ScF3 (bulk) (Pm-3m), etch reaction ScF3(s) + 2 iPrOH(g) → ScF(OiPr)2(g) + 2 HF(g) by RPBE//r²SCAN+rVV10 (remark: only r2SCAN+rVV10 has a lab check's verdict) → net reaction energy per atom removed 3.61 eV
β-ZrF4(100) with one added ZrF4 unit, reaction Zr* + 4 F* + 4 Ga(NMe2)3(g) → Zr(NMe2)4(g) + 4 GaF(NMe2)2(g) at the added Zr atom (originally bonded to 6 F), 1.54 nm² cell by RPBE//r²SCAN+rVV10 (remark: r2SCAN+rVV10 missed its lab check on which materials etch) → net reaction energy per atom removed 1.48 eV
SnF4(001) slab, reaction Sn* + 4 F* + 2 SiBr4(g) → Sn vacancy + SnF2Br2(g) + 2 SiFBr3(g) at a top Sn atom (originally bonded to 6 F), cell area 1.65 nm² by rev-vdW-DF2//r²SCAN+rVV10 (remark: r2SCAN+rVV10 missed its lab check on which materials etch) → net reaction energy per atom removed 1.15 eV
fluorinated rutile SnO2(110) surface with F coverage of 9.3 nm⁻², reaction Sn* + 4 F* + 3 C2H6(g) → Sn vacancy + SnF(C2H5)3(g) + 3 HF(g) at a top Sn atom (originally bonded to 5 O and 1 F), cell area 1.29 nm² by rev-vdW-DF2//r²SCAN+rVV10 (remark: r2SCAN+rVV10 missed its lab check on which materials etch; sensitive to the slab's thickness) → net reaction energy per atom removed 6.66 eV
six-coordinate site of α-AlF3(01-12), reaction Al* + 3 F* + 2 NMe3(g) → Al vacancy + AlF3(NMe3)2(g) at a top Al atom (originally bonded to 6 F), cell area 1.92 nm² by ωB97M-V//r²SCAN+rVV10 (remark: not checked against measurements) → net reaction energy per atom removed 2.41 eV
fluorinated m-HfO2(-111), F areal density 18.3 × 10¹⁴ cm⁻², reaction Hf* + 4 F* + NMe3(g) → Hf vacancy + HfF4(NMe3)(g) at a top Hf atom (originally bonded to 6 F; already out on the surface, 6.3 Å from its lattice site), on a reconstructed surface, cell area 1.31 nm² by HSE06-D3(BJ)//r²SCAN+rVV10 (remark: not checked against measurements; the surface has many rebuilt forms, and lower ones may exist; the surface is metastable, as it has a lower form) → net reaction energy per atom removed 1.30 eV
amorphous ZrF4, reaction Zr* + 4 F* + 3 Hacac(g) → Zr vacancy + ZrF(acac)3(g) + 3 HF(g) at a top Zr atom (originally bonded to 6 F), 1.39 nm² cell by HSE06-D3(BJ)//r²SCAN+rVV10 (remark: r2SCAN+rVV10 missed its lab check on which materials etch; one site of one small amorphous model) → net reaction energy per atom removed 2.59 eV